Calculated properties

Crystal; Space group; System; Method; Remark; Result; experiment
amorphous indium gallium zinc oxide with an atomic ratio of In:Ga:Zn = 1:3:6; -; "O atom (bonded to 1 Ga and 2 Zn; 3.68 Å from the defect) at interstitial H (charge -1; as a hydroxyl; nearest metals Zn at 2.4 Å, Zn at 2.4 Å, Zn at 2.6 Å, Ga at 2.7 Å and Ga at 2.8 Å)"; LAK on r²SCAN geometries; "such values missed their lab check; a learned potential made the glass; metals trap two of the electrons, and in HSE06 such forms are almost never as stable as charge +1; includes a lasting rearrangement of the glass"; quadrupole coupling C_Q of ¹⁷O 5.20 MHz; -
zirconium trialuminide (ZrAl3); I4/mmm; (103) face, outer planes as cut: Zr/Al/Al/Al at depths of 0.0/0.4/0.8/1.2 Å, axes: 4.0 × 4.0 × 17.3 Å; r²SCAN+rVV10//rev-vdW-DF2; not checked against measurements; work function 3.62 eV; ZrAl3 (phase not stated): work function 3.31 eV (1400 K, approximate)
reaction cyclo[CCCHCHCH]* → CHCHCHCC* on Al-terminated θ-CuAl2(001); -; -; harmonic transition-state theory on rev-vdW-DF2; "this method missed its lab check on barriers; the surface itself rearranges"; "log10 of the forward rate constant in s⁻¹ (200 °C) -3.9; log10 of the forward rate constant in s⁻¹ (300 °C) -0.9; log10 of the forward rate constant in s⁻¹ (400 °C) 1.2"; -
adlayer of SiCl on Si-terminated PtSi(011) (axes b < a < c); -; 1.58 nm² surface supercell; RPBE//rev-vdW-DF2; "not checked against measurements; lies above a mixture of thinner and denser layers in rev-vdW-DF2"; mean formation energy per adsorbate (5.1 per nm², against SiH4(g), HCl(g) and H2(g)) -0.71 eV; -
an extra O atom in amorphous Ta36Si14N50; -; in one cell, at the most stable site, with nearby atoms Si 1.66, Ta 1.99, Ta 2.14 Å away; r²SCAN; a learned potential made the glass; "Bader charge of O -1.41 e; rough partial volume of O -0.7 Å³; largest displacement of a host atom (one of N) 0.85 Å"; -
a-In-Zn-O (cation ratio In:Zn = 1:1); -; "Zn atom (bonded to 4 O; 3.77 Å from the defect) at interstitial H (charge -1; as H on metal; nearest metals Zn at 1.6 Å, In at 1.9 Å, Zn at 2.4 Å, Zn at 2.7 Å and In at 2.8 Å)"; LAK on r²SCAN geometries; "such values missed their lab check; a learned potential made the glass; usually not the lowest form at this charge"; quadrupole coupling C_Q of ⁶⁷Zn 27.2 MHz; -
(101) surface of α-cristobalite SiO2 with a single-silanol density of 4.9 nm⁻²; -; "surface O atom (bonded to H and Si, and to Hf of the adsorbate; level with the adsorbate-free surface's top heavy atom) beside the adsorbed product of the step Hf-O-H* + Zr(NMe2)4 → Hf-O-Zr(NMe2)3* + HNMe2 (earlier: HfCl4 binds at O-H and loses Cl as HCl, then H2O replaces the grafted group's Cl with OH, releasing HCl (three times)), surface concentration Γ = 0.61 nm⁻²"; r²SCAN ΔSCF on r²SCAN+rVV10 geometries; "its lab check passed, but had no case like this; the product may have lower forms"; "core-level O 1s binding energy (from the vacuum level of the adsorbate-free surface, calibrated to one measured line) 539.42 eV; core-level O 1s binding-energy shift (relative to the substrate's own line) 1.44 eV; initial-state part of the O 1s shift (relative to the substrate's own line) 1.30 eV; final-state (screening) part of the O 1s shift (relative to the substrate's own line) 0.14 eV"; -
molybdenum monophosphide (MoP); P-6m2; freestanding [10-10]-oriented nanowire, 0.81 nm in diameter,, 20-atom Mo10P10 repeat unit, axial transport at 300 K; r²SCAN; "not checked against measurements; partly reconstructed from the ideal cut; gapped, so only thermal carriers conduct and the value is very unsure; another spin state competes"; "ballistic conductance 0.422 G₀; ballistic conductance per cross-sectional area 0.0635 ×10¹⁵ S/m²; ratio to the bulk's ballistic conductance per area 0.107; ratio to the bulk's conductivity (at the same constant relaxation time) 0.0191"; -
dissociation of an isolated MnO(OH) molecule into Mn(OH) and O⁻ upon capture of a free electron; -; -; PBE0-D3(BJ)//ωB97X-D3(BJ); not checked against measurements; thermochemical threshold energy at 0 K 2.72 eV; -
dissociation of adsorbed Si2H6 into adsorbed SiH3SiH2 and H on Cl-precovered Rh(111) (4.0 Cl atoms per nm²); -; 1.01 nm² surface supercell; harmonic transition-state theory on r²SCAN+rVV10//rev-vdW-DF2; "the same calculation in rev-vdW-DF2 missed its lab check on clean surfaces' barriers; it may split as it lands; the saddle is mainly another motion than the bond's breaking; the slab's lower magnetic state isn't used"; "log10 of the forward rate constant in s⁻¹ (200 °C) 11.7; log10 of the forward rate constant in s⁻¹ (300 °C) 11.7; log10 of the forward rate constant in s⁻¹ (400 °C) 11.7"; -
YCl(H2O)7²⁺ (aq); -; dodecahedral, S = 0; ωB97M-V/SMD//B3LYP-D4 with no outer waters; -; "intrinsic atomic orbital charge on Y 1.37 e; intrinsic atomic orbital charge on the Cl ligand -0.60 e; mean intrinsic atomic orbital charge per water ligand 0.17 e; intrinsic atomic orbital charge on the most positive H 0.437 e"; -
reaction Ni(acac)2* → Ni(CH3C(O)CHC(CH2)O)(acac)* + H* on Ni/Si-terminated NiSi(111) precovered with 2.6 H per nm²; -; 1.54 nm² cell, acac: acetylacetonate; RPBE//rev-vdW-DF2; -; "energy of the transition state relative to the gas-phase reactant 1.68 eV; energy of the transition state less that on the clean surface, both relative to the gas 0.95 eV"; -